First-principles data

According to HSE06 hybrid DFT, CuGd3O6 in P-1 has a strongest infrared line in HSE06 of 318 cm⁻¹, a strength of the strongest infrared line in HSE06 of 1520 km/mol per formula unit, a strength per volume of all the infrared lines in HSE06 of 55.48 km/mol per Å³, a share of the strongest infrared line in the strength of all, in HSE06 of 20 % and a highest vibration at Γ, without the longitudinal shift, in HSE06 of 642 cm⁻¹.